cubic ruthenium aluminide (RuAl) in Pm$\bar{3}$m, no. 221, randomly distributed substitutional Ru on Al sites, 6.1 per 100 lattice sites, i.e. 12% of the Al sublattice, ferromagnetic initialization, static lattice, directionally averaged by PBEsol + Kubo-Greenwood → single-spin-channel residual resistivity ρ$_0$ (spin parallel to the initial magnetisation) 98 μΩ cm, residual resistivity ρ_↓ of the spin channel antiparallel to the initial magnetic moments 90 μΩ cm
gas-phase ion-pair formation e⁻ + TiCl3(Me-amd) → TiCl3⁻ + Me-amd⁺ (rearranged) + e⁻, Me-amd: N,N'-dimethylacetamidinato by ωB97M-V//ωB97X-D3(BJ) (remark: not checked against measurements) → thermodynamic threshold energy at 0 K 9.35 eV
amorphous oxide with a metal composition of In:Ga:Zn = 2:1:3, Zn atom (bonded to 4 O at 1.95 to 2.04 Å), defect-free, melt-quenched sample 6 by r2SCAN with semicore states (remark: such values missed their lab check; a learned potential made the glass) → QCC C_Q for Zn-67 20.6 MHz
Mn replacing Ni at the coincidence-site interface joining the (110) face of NiAl to a graphene bilayer, 1 solute atom/1.04 nm², supercell matching 9:20 surface cells, rotation θ = 30°, ε(graphene) = 0.8%, -1.2% by r2SCAN+rVV10 (remark: not checked against measurements; an idealized interface, with no sites tried inside the graphene) → bulk-to-free-surface segregation energy of a substitutional solute, bulk NiAl to NiAl fracture surface (negative ⇒ segregation favoured) -0.64 eV